DFT results

Crystal & Symmetry & System & Theory & Remark & Result \\
\hline
Zr2Si3C5 & No. 119 & - & r2SCAN+rVV10 & - & density of states within about 0.2 eV of the Fermi level 0.083 states/eV per atom \\
TiRuNiZn & No. 47 & on the lattice of ScRuNiZn & vdW-DF & doubtful & density of states within about 0.2 eV of the Fermi level 0.283 states/eV per atom \\
WPt2In & No. 123 & - & DFT-LDA & - & density of states within about 0.2 eV of the Fermi level 0.630 states/eV per atom \\
YbHgSn & No. 186 & +1% biaxial strain in the (0001) plane & hybrid DFT (HSE06) & doubtful & density of states within about 0.2 eV of the Fermi level 0.119 states/eV per atom \\
SrPtP & No. 187 & - & DFT (r2SCAN) & - & density of states within about 0.2 eV of the Fermi level 0.389 states/eV per atom; mean Fermi velocity 7.091 10⁵ m/s \\
Hf2RuAl3 & R-3m & - & N12 & - & density of states within about 0.2 eV of the Fermi level 0.834 states/eV per atom \\
ZrCu2Ge & P63/mmc & - & MS0 & - & density of states within about 0.2 eV of the Fermi level 0.160 states/eV per atom \\
La2Ge2Se & R-3m & at 4 GPa & r2SCAN+SOC & - & density of states within about 0.2 eV of the Fermi level 0.330 states/eV per atom \\
HfZrSi & No. 129 & on the lattice of HfTiSi & DFT-LDA & - & density of states within about 0.2 eV of the Fermi level 0.473 states/eV per atom \\
MgCdPd3Si & No. 160 & -1.6% uniaxial strain along [1-100] & r2SCAN+rVV10 & - & density of states within about 0.2 eV of the Fermi level 0.198 states/eV per atom \\
Nb2Ni3Co & No. 166 & - & DFT (r2SCAN) & - & density of states within about 0.2 eV of the Fermi level 1.480 states/eV per atom \\
GaBNSb & No. 156 & +1.2% biaxial strain in the (0001) plane & HISS & - & density of states within about 0.2 eV of the Fermi level 0.081 states/eV per atom \\
La3As2Sb & No. 164 & - & optB88-vdW & - & density of states within about 0.2 eV of the Fermi level 0.149 states/eV per atom \\
Y2AuCu & P4/mmm & - & DFT (r2SCAN) & - & density of states within about 0.2 eV of the Fermi level 0.552 states/eV per atom; mean Fermi velocity 5.734 10⁵ m/s; Drude plasma energy (mean over directions) 5.016 eV; Drude plasma energy (in the basal plane) 4.838 eV; Drude plasma energy (along c) 5.353 eV; resistivity times mean free path, ρλ (mean over directions) 12.64 10⁻¹⁶ Ω m² \\
NbMnIrNi & No. 47 & - & optB86b-vdW & - & density of states within about 0.2 eV of the Fermi level 0.863 states/eV per atom; mean Fermi velocity 3.242 10⁵ m/s; spin polarisation near the Fermi level -17.67 %; largest spin moment on one atom 2.531 μB \\
Al2Tl2TeSe3 & No. 156 & - & LDA+SOC & - & density of states within about 0.2 eV of the Fermi level 0.132 states/eV per atom \\
Ta4SiCN2 & No. 25 & - & rev-vdW-DF2 & doubtful: the average over energy may be far from the value at the Fermi level itself, and can even change the other way & density of states within about 0.2 eV of the Fermi level 0.334 states/eV per atom \\
TaNbMo2P4 & Pmm2 & - & WC & - & density of states within about 0.2 eV of the Fermi level 0.428 states/eV per atom \\
MnAgF6 & No. 148 & - & OFR2 & - & density of states within about 0.2 eV of the Fermi level 0.676 states/eV per atom; spin polarisation near the Fermi level 99.95 %; largest spin moment on one atom 2.529 μB \\
Hf3TaCN3 & No. 71 & - & DFT-LDA & - & density of states within about 0.2 eV of the Fermi level 0.285 states/eV per atom \\
CuNiSb & F-43m & - & hybrid DFT (HSE06) & - & density of states within about 0.2 eV of the Fermi level 0.376 states/eV per atom; mean Fermi velocity 10.73 10⁵ m/s \\
Y2PtPd & No. 225 & - & HSEsol & - & density of states within about 0.2 eV of the Fermi level 0.502 states/eV per atom; mean Fermi velocity 7.679 10⁵ m/s \\
V2TaMoSi4 & No. 25 & - & DFT (PBEsol) & - & density of states within about 0.2 eV of the Fermi level 0.611 states/eV per atom; shear modulus (Hill average) 54.87 GPa; Young's modulus (Hill average) 150.0 GPa; Poisson's ratio (Hill average) 0.367; longitudinal speed of sound in a polycrystal 5.982 km/s; transverse speed of sound in a polycrystal 2.741 km/s \\
VMo2 & No. 139 & - & DFT (PBEsol) & - & density of states within about 0.2 eV of the Fermi level 0.533 states/eV per atom; mean Fermi velocity 6.765 10⁵ m/s \\
HfAlC2 & No. 123 & +1.2% uniaxial strain along [001] & DFT (r2SCAN) & - & density of states within about 0.2 eV of the Fermi level 0.586 states/eV per atom; mean Fermi velocity 4.531 10⁵ m/s; energy relative to the unstrained cell 1.282 meV/atom; uniaxial stress, positive in tension 3.356 GPa \\
SnReS3Se & No. 156 & - & vdW-DF2 & - & density of states within about 0.2 eV of the Fermi level 0.455 states/eV per atom \\
Mg3Au2Ag & P4/mmm & - & DFT (PBEsol) & - & density of states within about 0.2 eV of the Fermi level 0.286 states/eV per atom; shear modulus (Hill average) 34.11 GPa; Young's modulus (Hill average) 90.24 GPa; elastic constant C11 106.0 GPa; elastic constant C12 75.16 GPa; elastic constant C13 74.72 GPa \\
γ-TiCu & No. 129 & -1.2% biaxial strain in the (100) plane & hybrid DFT (HSE06) & - & density of states within about 0.2 eV of the Fermi level 0.423 states/eV per atom; mean Fermi velocity 4.928 10⁵ m/s; energy relative to the unstrained cell 2.413 meV/atom; mean in-plane stress, positive in tension -2.375 GPa \\
Sc2Sn & No. 194 & - & r2SCAN+rVV10 & - & density of states within about 0.2 eV of the Fermi level 1.407 states/eV per atom \\
α-WP2 & - & +3.6% shear strain between [100] and [010] & LAK & - & density of states within about 0.2 eV of the Fermi level 0.261 states/eV per atom \\
ZrCo3B & No. 221 & - & BEEF-vdW & doubtful: the average over energy may be far from the value at the Fermi level itself, and can even change the other way & density of states within about 0.2 eV of the Fermi level 0.250 states/eV per atom \\
CaPtSi & No. 129 & - & GAM & - & density of states within about 0.2 eV of the Fermi level 0.632 states/eV per atom \\